(110)-oriented silicon with hydrogen surface termination outside the reaction site, band of the antisymmetric stretch of H bonded to two Si (one mode per cell) at the reacting site after the step SiH2CH3* → SiH* + CH4(g) (at two bonded surface atoms (Si-SiH2CH3 and Si-H)), cell area 1.3 nm² by PBEsol (remark: not checked against measurements; the product may have lower forms; rough, from few k-points) => infrared intensity (per cell, summed over both in-plane directions) 2200 km/mol
gas-phase reaction ZrEtCl3 → ZrCl3 + Et by a collision-limit estimate on ωB97M(2)//PBE0-D3(BJ) (remark: not checked against measurements) => log10 of an upper bound on the high-pressure rate constant in s⁻¹ (200 °C) -11.5, log10 of an upper bound on the high-pressure rate constant in s⁻¹ (300 °C) -6.2, log10 of an upper bound on the high-pressure rate constant in s⁻¹ (400 °C) -2.5
wurtzite zinc oxide (space group P63mc), tantalum atom occupying a zinc lattice site, defect charge +3, conc. 1E20 cm-3, temp. 300 K, relaxation-time approx., w/o free-carrier scattering by HSE06 (partly with r2SCAN force constants) + T-matrix and Boltzmann transport (remark: the same calculation in r2SCAN missed its lab check on dopants that give free carriers; the defect's scattering is probably a little low) => phonon frequency (below which 50% of the heat is carried) 1.7 THz, phonon mean free path (below which 50% of the heat is carried) 95 nm
polar orthorhombic (Pca2_1) HfO2, Y on 12.5% of cation sites, Si on 6.25% of cation sites, compensating O vacancies on 3.12% of O sites, fully relaxed (zero stress), one Hf26Y4Si2O62 SQS realization, single ferroelectric domain, Voigt axes 1 ∥ long lattice vector and 3 ∥ P counted from fluorite by LDA (remark: not checked against measurements; functionals disagree widely) => piezoelectric constant d33 -2.7 pm/V, piezoelectric constant d33,f of a clamped film (along c) -4.20 pm/V
α-tin monoxide, palladium interstitial defect by HSE06 (remark: a lower state may be missing; a further charge may be stable; this method missed its lab check) => only stable charge 0.00 e
dissociation step *CHCCCH2CHC → *CCHCH2CC + *CH on the (111) facet of Ir by rev-vdW-DF2 (remark: this method missed its lab check) => activation barrier from the adsorbed reactant 1.23 eV
low quartz (silica), fluorine atom occupying an oxygen lattice site next to a silicon-site vacancy, charge -3, C1 symmetry, local vibrational mode: the only one found about its light atoms, mainly a stretch of Si-F, in a phonon gap by r2SCAN (remark: its lab check passed, but had no case like this; further local modes may be missing) => harmonic wavenumber 962 cm-1, harmonic wavenumber (³⁰Si in place of ²⁸Si at a Si 1.57 Å from the defect's F) 949 cm-1
clean amorphous InGaZnO4 surface, surface Zn atom (bonded to 3 O, and to O of the adsorbate; 1.6 Å below the adsorbate-free surface's top heavy atom) beside reacted HCOOH (split into CHO2 (on In and Zn) and H (on O)), areal coverage of 0.86 per square nanometer by r2SCAN ΔSCF on r2SCAN+rVV10 geometries (remark: its lab check passed, but had no case like this; one small patch, and a learned potential made the glass; its calibration, in a metal, may not carry over; other products may be lower) => core-level Zn 2p3/2 binding energy (from the vacuum level of the adsorbate-free surface, calibrated to one measured line) 1027.64 eV
amorphous Si3N4 with 4.3 NH2 and 4.3 NH per nm², reaction benzaldehyde → C7H6O* (in which the surface's Si-N bond parts), 1.16 nm² cell, gas at 10 Pa by transition-state theory on HSE06-D3(BJ)//r2SCAN+rVV10 (remark: r2SCAN+rVV10 missed its lab check on sticking probabilities; its edge-sharing tetrahedra may be unusually reactive; one patch of a glass that a learned potential made; the product can fall back, so it assumes a further step that takes 1 s; the slab has a lower form) => log10 of the net rate per site in s⁻¹, ignoring competing reactions (150 °C) -7.0, log10 of the net rate per site in s⁻¹, ignoring competing reactions (250 °C) -6.0, log10 of the net rate per site in s⁻¹, ignoring competing reactions (350 °C) -5.5, log10 of the net rate per site in s⁻¹, ignoring competing reactions (450 °C) -6.2
clean TiC (100) facet, (dimethylamino)trimethylsilane adsorbed, 1.21 nm² supercell by RPBE//r2SCAN+rVV10 (remark: not checked against measurements) => molecular adsorption energy (negative if bound) 0.61 eV
amorphous indium gallium zinc oxide with an atomic ratio of In:Ga:Zn = 4:1:1, Zn atom (bonded to 4 O; 3.31 Å from the defect) at interstitial H (charge -1; as a hydroxyl; nearest metals Zn at 2.3 Å, In at 2.5 Å, In at 2.6 Å, In at 2.6 Å and In at 2.8 Å) by r2SCAN (remark: not checked against measurements; a learned potential made the glass; it may ionize in a larger cell; metals trap two of the electrons, and in HSE06 such forms are almost never as stable as charge +1; without the cell's charged background, about 0.2 eV higher per unit of positive charge; with the core hole its sign may differ) => initial-state Zn 1s binding-energy shift (relative to its element's mean in the defect-free film) 0.13 eV, initial-state Zn 1s binding-energy shift (relative to the same atom without the defect) 0.18 eV
gas-phase dissociation TiF4(NMe3)⁺ (in loosely held pieces) → TiF3(NMe3) + F⁺ by ωB97M-V//ωB97X-D3(BJ) (remark: not checked against measurements) => dissociation energy at 0 K 14.15 eV
Si(001)-supported HfO2/SiO2 containing Al dopants, O atom (bonded to 1 Si at 1.63 Å and 2 Hf at 2.20 to 2.24 Å; 0.6 Å into the amorphous SiO2 from the SiO2/HfO2 interface nearest the channel's lower face) in a stack by r2SCAN ΔSCF on HSE06 geometries (remark: atoms' shifts narrowly missed their lab check; one small model of the interface) => core-level O 1s binding-energy shift (relative to the mean line inside the amorphous SiO2 on the channel's upper face) -0.34 eV
NH2 adsorbed on the Rh(111) surface with 1.9 preadsorbed EtCp ligands per nm², surface cell area 1.57 nm² by optB88-vdW//rev-vdW-DF2 (remark: the same calculation in rev-vdW-DF2 missed its lab check on clean surfaces; the clean surface's cell may differ in width) => change in adsorption energy from the clean surface (positive if weaker) 0.23 eV
Zn-O cleavage step in wet etching of In, Ga, Zn or Sn oxide (e.g. IGZO or ITO) with aqueous HF (cluster model Zn(OH)(H2O)2-OSn(OH)3), extra explicit waters: 3, etchant: 1 M, path: new group binds to the metal first by PBE0-D3(BJ)/SMD//B3LYP-D4 (remark: this method missed its lab check; the metal has fewer neighbors than in many solids, so may react far more easily than its film; the metal may hold too few waters; ωB97M-V's barriers on metals are below measured ones; forms with a further bridge, which can be much lower, were left out) => Gibbs energy barrier at 25 °C (largest rise from the reactants or any minimum reached first) 41.4 kJ/mol, log10 of the Eyring rate per bond in s⁻¹ (25 °C, 1 mol/L of etchant) 5.5
bare α-Al2O3 (0001) substrate, reacted SnCl4 (split into Cl3Sn (on Al and O) and Cl (on Al)), areal coverage of 0.73 per square nanometer by r2SCAN on r2SCAN+rVV10 geometries (remark: other products may be lower) => shift of the vacuum level by the adsorbate (relative to the adsorbate-free surface) 0.35 eV
gas-phase reaction Ru(EtCp)(dmpd) → Ru(EtCp) + dmpd, dmpd: 2,4-dimethylpentadienyl by a collision-limit estimate on CCSD(T)//PBE0-D3(BJ) with Lindemann falloff (remark: not checked against measurements) => log10 of an upper bound on the rate constant in s⁻¹ (300 °C, in 100 Pa of N2) -27.5
HfN (space group Fm-3m), randomly placed N vacancies, 5.8 per 100 lattice sites, or 12% of the N sites by PBEsol => root-mean-square displacement of the atoms from their lattice sites 0.03 Å, largest principal strain against the perfect crystal at equal volume (in any cell, uncertain by up to 2 points) 0.2 %
CH3C(CH)CH3 on Si-terminated h-MoSi2(10-11) by rev-vdW-DF2 => shortest bond from adsorbate C to surface Si 1.89 Å, shortest bond from adsorbate C to surface Mo 2.46 Å, longest C-C bond length within the adsorbate 1.51 Å
2×1-reconstructed Si(001) with unrebonded SB steps, otherwise H-terminated, reaction CH3* + H* → CH4(g) (recombinative desorption) at two neighbouring atoms of a step's edge (Si-CH3 and Ge-H), 4.73 nm² surface cell by r2SCAN+rVV10 (remark: not checked against measurements; a state with two lone dangling bonds may have a lower, spin-polarized form; its electronic state is in doubt) => reaction energy (to the separated products) 1.68 eV, reaction energy (to the adsorbed products, before desorption) 1.54 eV, desorption energy of the gaseous product 0.14 eV
formation of the MnBr⁺/Br⁻ ion pair in electron collisions with free MnBr2 molecules by PBE0-D3(BJ)//ωB97X-D3(BJ) (remark: not checked against measurements) => thermochemical threshold energy at 0 K 8.39 eV
amorphous In-Ga-O with In:Ga = 1:2, Ga atom (neighbours O at 1.81, 1.84, 1.88 and 1.89 Å; nearest metal In at 3.01 Å; 1.97 Å from the defect) at an O vacancy (charge +1; the missing O was bonded to 3 Ga; nearest metals Ga at 1.9 Å, Ga at 2.0 Å, Ga at 2.5 Å, In at 3.2 Å and Ga at 3.3 Å) by r2SCAN (remark: a learned potential made the glass; it may ionize in a larger cell; this form is never the stable one in HSE06) => net s spin on the atom (in its PAW sphere) 0.006 electrons, net p spin on the atom (in its PAW sphere) 0.006 electrons, net d spin on the atom (in its PAW sphere) 0.004 electrons
clean Cu(111), bis(cyclopentadienyl)dihydridomolybdenum adsorbed, 0.88 nm² supercell by r2SCAN+rVV10 => molecular adsorption energy (negative if bound) -1.43 eV
TiN(111) with θ(O) = 1 at the next N sites and θ(H) = 1/3 on top of the O, reaction O-H* + HfCp2Cl2 → O-Hf(C5H5)2Cl* + HCl (HfCp2Cl2 = dichlorobis(cyclopentadienyl)hafnium), 0.93 nm² supercell by r2SCAN+rVV10 (remark: this method missed its lab check on barriers; a lower path may exist) => activation barrier (from the adsorbed state) 1.50 eV, transition-state energy (relative to the separated reactants) 0.42 eV